WMo2ReTe8 (No. 25)
functional: rev-vdW-DF2
DOS near EF (about ±0.4 eV): 0.236 states/eV per atom

Al3B5N4As4 (Cm), on the lattice of Al3B5N4P4
functional: r²SCAN
remark: doubtful: the average over energy may be far from the value at the Fermi level itself, and can even change the other way
DOS near EF (about ±0.4 eV): 0.163 states/eV per atom

ordered Nb0.25Ta0.75O2 (No. 71)
functional: GGA-PBEsol
DOS near EF (about ±0.4 eV): 0.419 states/eV per atom

CaPb (No. 139), same cell size and shape as CaIn
functional: GGA-PBEsol
DOS near EF (about ±0.4 eV): 0.498 states/eV per atom

ordered Ta2.5Nb0.5VC4 (No. 10)
functional: SCAN
DOS near EF (about ±0.4 eV): 0.372 states/eV per atom

B7N4P3 (No. 160), under biaxial strain of -1.5% in the (0001) plane
functional: r²SCAN
DOS near EF (about ±0.4 eV): 0.050 states/eV per atom

Sn5CdO6 (No. 99)
functional: LDA
DOS near EF (about ±0.4 eV): 0.169 states/eV per atom

Mg10TlGa (No. 5), -4.5% biaxial strain in (001), no Poisson relaxation
functional: PBE+D3
DOS near EF (about ±0.4 eV): 0.371 states/eV per atom

TaNb2Ru9 (No. 65), under biaxial strain of +1.6% in the (100) plane
functional: optB88-vdW
DOS near EF (about ±0.4 eV): 1.163 states/eV per atom

PdNi5Al6 (C2/m)
functional: GGA-PBE
DOS near EF (about ±0.4 eV): 0.410 states/eV per atom

Ti5Mo2C3N4 (No. 8), under biaxial strain of -1.5% in the (001) plane
functional: GGA-PBEsol
DOS near EF (about ±0.4 eV): 0.394 states/eV per atom
E_strain: 8.037 meV per atom
average in-plane stress (tensile positive): -9.030 GPa

TaCr5N6 (No. 187), under biaxial strain of -1.5% in the (0001) plane
functional: GGA-PBEsol
DOS near EF (about ±0.4 eV): 0.613 states/eV per atom

ordered In1.5Ga1.5N2As (No. 156), under biaxial strain of -0.5% in the (10-10) plane
functional: WC
DOS near EF (about ±0.4 eV): 0.076 states/eV per atom

Pb3P2As4Cl4 (No. 156), P = 6 GPa
functional: rSCAN
remark: doubtful
DOS near EF (about ±0.4 eV): 0.193 states/eV per atom

ZrTa8AlC6 (No. 187)
functional: GGA-PBEsol
DOS near EF (about ±0.4 eV): 0.387 states/eV per atom

Ni5CuSn6 (P-3m1)
functional: r²SCAN
DOS near EF (about ±0.4 eV): 0.458 states/eV per atom

ordered Ta0.5Nb0.5P (No. 174)
functional: RPBE
DOS near EF (about ±0.4 eV): 0.408 states/eV per atom

Nb7WCN5 (No. 38)
functional: r²SCAN
DOS near EF (about ±0.4 eV): 0.396 states/eV per atom

ordered CoNiSi0.75Ge0.25 (No. 6), +1% [010] uniaxial strain
functional: GGA-PBE
DOS near EF (about ±0.4 eV): 0.774 states/eV per atom
E_strain: 0.800 meV per atom
uniaxial stress σ (positive in tension): 2.244 GPa

Ru3Ni5Ge2Si2 (No. 156), under biaxial strain of +1.6% in the (0001) plane
functional: GGA-PBE
DOS near EF (about ±0.4 eV): 0.639 states/eV per atom

ZrHf5C6 (No. 12)
functional: LAK
DOS near EF (about ±0.4 eV): 0.116 states/eV per atom

CoCu2Au3In6 (No. 10)
functional: r²SCAN
DOS near EF (about ±0.4 eV): 0.399 states/eV per atom

IrCo2Cu2Al10 (No. 99)
functional: RPBE
DOS near EF (about ±0.4 eV): 0.463 states/eV per atom

RhIn3 (No. 136)
functional: LDA
DOS near EF (about ±0.4 eV): 0.303 states/eV per atom

NbSn4S8Se2 (No. 156)
functional: optB88-vdW
DOS near EF (about ±0.4 eV): 0.197 states/eV per atom